DFT results

Formula & Space group & Case & Theory & Density of states within about 0.2 eV of the Fermi level [states/eV per atom] \\
\hline
Pd1 Ta2 & #140 & with the lattice vectors of Ta₂Ni & DFT-LDA & 0.928 \\